First-principles data

tetragonal ordered Sn0.5Si0.5O2 (I-4, No. 82), (100) slab, 10.5 Å film; DFT-PBEsol; average nearest-neighbor distance: 1.696 angstrom; extent of the slab's atomic coordinates along the surface normal: 7.112 angstrom; smallest interatomic separation: 1.611 angstrom